DFT results

Q: What does transition-state theory on r2SCAN+rVV10 give for the reaction Ru(chd)(CO)3 → RuC9H8O3* (in which its C bonds to the surface's O; Ru(chd)(CO)3 = tricarbonyl(1,3-cyclohexadiene)ruthenium) on hydroxylated m-ZrO2(-111) with 4.5 bridging OH/nm² (1.33 nm² cell, gas at 10 Pa) (remark: this method missed its lab check on sticking probabilities; the product can fall back, so it assumes a further step that takes 1 s; with estimated vibrations)?
A: The log10 of the site-normalised net rate (s⁻¹) at 150 °C, parallel reactions not considered is -9.8, the log10 of the site-normalised net rate (s⁻¹) at 250 °C, parallel reactions not considered is -11.0, the log10 of the site-normalised net rate (s⁻¹) at 350 °C, parallel reactions not considered is -11.9 and the log10 of the site-normalised net rate (s⁻¹) at 450 °C, parallel reactions not considered is -12.5.

Task: estimate the transition-state theory on rev-vdW-DF2//r2SCAN+rVV10 result for the reaction MoO2Cl2 → MoO2Cl* + Cl* at a full inhibitor layer of benzaldehyde (bound by benzaldehyde → C7H5O* + ½ H2; 2.0 per nm²) on clean (110) surface of molybdenum (1.54 nm² cell, gas at 10 Pa) (remark: not checked against measurements; the inhibitors move aside, over an unknown barrier; the product can fall back, so it assumes a further step that takes 1 s; with estimated vibrations).
Answer: log10 of the site-normalised net rate (s⁻¹) at 250 °C, parallel reactions not considered -9.6, log10 of the site-normalised net rate (s⁻¹) at 400 °C, parallel reactions not considered -7.5 and log10 of the site-normalised net rate (s⁻¹) at 550 °C, parallel reactions not considered -7.2